Simulation summary

With PBEsol ΔSCF on r²SCAN+rVV10 geometries, we obtain for a surface Hf atom (bonded to 6 O, and to F of the adsorbate; 3.2 Å below the adsorbate-free surface's top heavy atom; one of 2 alike) beside intact adsorbed HfF4 on OH-terminated amorphous HfO2 (6.7 OH nm⁻²) (coverage = 0.84/nm2) (remark: its lab check passed, but had no case like this; one small patch, and a learned potential made the glass; less sure for a transition metal in a compound) a Hf 4f7/2 binding energy shift relative to the substrate peak of 0.43 eV.